First-principles data

With r2SCAN, we obtain for ordered Sr0.25Ca0.75Sn3 (P4/mmm, #123) a closest Ca–Sn contact distance of 3.34 Å, a distance between nearest tin atoms of 3.35 Å and a closest Sr–Sn contact distance of 3.37 Å.
With r2SCAN, we obtain for Li4GeSiO6 (C2, #5) a closest Si–O contact distance of 1.80 Å, a closest Ge–O contact distance of 1.89 Å and a closest Li–O contact distance of 1.98 Å.
Calculations on the Li-In compound Li3In2 (R-3m, #166) with r2SCAN yield a distance between nearest lithium atoms of 2.82 Å and a closest Li–In contact distance of 2.85 Å.
With r2SCAN, we obtain for the hafnium indium tin boride Hf4InSnB2 (P-6m2, #187) a closest Hf–B contact distance of 2.34 Å, a closest Hf–Sn contact distance of 3.10 Å and a closest Hf–In contact distance of 3.19 Å.
With r²SCAN+rVV10, we obtain for the cerium gadolinium selenide CeGdSe3 (Pnma, #62) a closest Gd–Se contact distance of 2.89 Å and a closest Ce–Se contact distance of 2.95 Å.
Calculations on Tl2U2HfSe6 (C2/m) with r²SCAN+rVV10 yield a closest Hf–Se contact distance of 2.70 Å, a closest U–Se contact distance of 2.91 Å and a closest Tl–Se contact distance of 3.23 Å.
Calculations on Ca6InAl2 (Immm) with r2SCAN yield a distance between nearest aluminum atoms of 2.61 Å, a closest Ca–Al contact distance of 3.18 Å and a closest Ca–In contact distance of 3.38 Å.
Calculations on CmSF (P4/nmm, #129) with r2SCAN yield a Cm–F nearest-neighbor distance of 2.53 Å and a Cm–S nearest-neighbor distance of 2.88 Å.